Calculated properties

| Crystal | Symmetry | Case | Method | Volume per atom [Å³/atom] |
|---|---|---|---|---|
| Ca3Ni8In | R3m | at 5 GPa | PET-OMat-S (machine-learned potential) | 14.3 |